First-principles data

formula & case & method & remark & result \\
\hline
α-cristobalite SiO$_{2}$(101) with a single-silanol density of 4.9 nm⁻² & band of the Si-O stretch of O bonded to Hf and Si (mixed with the Hf-O stretch of O bonded to Hf and Si; one mode per cell) at the reacting site after the step O-SiMe3* + HfCl4 → O-HfCl3* + SiMe3Cl (earlier: SiMe3(NMe2) binds at O-H and loses NMe2 as HNMe2), computational cell 1.6 nm² in area & r²SCAN+rVV10 & the product may have lower forms & d$_{avg}$ of the bonds involved in the stretching mode 1.620 Å; Cartesian interatomic force constant along the bond 23.4 eV/Å²; share of the assigned vibration in the band 53 % \\
the aqueous cleavage of the Si-O bond of SiF3-OSiH3 (a cluster model of SiO2) by H3PO4 & 4 further explicit waters, etchant at 1 mol/L, associative path & ωB97M-V/C-PCM//B3LYP-D4 & this method missed its lab check; the change with temperature is unreliable & common logarithm of the transition-state theory (TST) rate per bond per second in 1 molar etchant at 80 °C 3.8; common logarithm of the transition-state theory (TST) rate per bond per second in 1 molar etchant at 160 °C 3.5 \\
Sb in place of one Ti atom 4.2 Å below the Si-terminated C49-TiSi2(021) surface & axes a < c < b & BEEF-vdW on rescaled rev-vdW-DF2 geometries & the same calculation in rev-vdW-DF2 missed its lab check on pure metals; the real surface would probably be partly covered by its own adatoms & substitutional incorporation energy (Sb source: gaseous SbH$_{3}$ minus 3/2 H$_{2}$, Ti sink: crystalline Ti) 4.56 eV \\
bare Rh(111) substrate & ordered monolayer of the alkyne C14H26 (R-C≡CH → RCC* + ½ H2, R = dodecyl) & rev-vdW-DF2 & this kind of calculation missed its lab check & packing density with the lowest energy per molecule among 4.02, 4.6 and 5.36 4.02 molecules/nm² \\